Computed values

* rutile tin dioxide, substitutional mercury on the tin site, net magnetization 2 μB (q = 0), 1 μB (q = -1): r²SCAN (remark: such energies were too low in their lab check) vertical luminescence energy for conduction-band electron capture, initial defect charge 0 0.12 eV, E_abs for electron photoemission to the conduction band from q = -1 (vertical) 1.47 eV, photon energy of vertical emission on hole capture at charge -1, if radiative 0.31 eV, vertical photoionisation energy for hole release from charge state 0 1.66 eV
* tungsten carbide (WC) (P-6m2), palladium diffusion via vacancies, replacing carbon, with a carbon-site vacancy as its partner: RPBE on r2SCAN geometries (remark: not checked against measurements; an upper bound; activation energies built on it missed their lab check) in-plane migration barrier, (001) plane 3.50 eV, upper bound on the migration barrier for three-dimensional diffusion 4.75 eV, energy of the highest solute–vacancy exchange transition state above the lowest-energy solute–vacancy pair 1.33 eV